Computed values

GGA-PBE gives the (100) monoclinic Mo₂W₃ surface (C2/m) (3.5 Å thick) a DOS within ~0.2 eV of E_F of 0.859 states/eV per atom.
WC predicts that Heusler Fe₂SnTi (remark: doubtful) has a DOS within ~0.2 eV of E_F of 0.124 states/eV per atom.
AM05 predicts that the (110) surface of FeCo2Ni3 (P4mm) (3.5 Å film) has a DOS within ~0.2 eV of E_F of 1.425 states/eV per atom, a spin polarization near the Fermi level of -72.92 % and a highest spin magnetic moment among all atomic sites of 3.003 Bohr magnetons.
PBE+D3(BJ) predicts that a freestanding sheet of 2H-tantalum disulfide (P6₃/mmc) (5L) has a DOS within ~0.2 eV of E_F of 0.745 states/eV per atom.